Simulation summary

H at an interstitial site in low-density amorphous InGaZnO4, ρ = 5.53 g cm⁻³, charge +1, hydroxyl O bonded to Ga at 1.94 Å and Zn at 2.08 and 2.11 Å, next O at 1.96 Å from H by r²SCAN (remark: a learned potential made the glass; this method's wavenumbers just missed their lab check) → harmonic O–H bond-stretching wavenumber 3350 cm-1, O–H distance 0.986 angstrom, QB(H) 0.62 e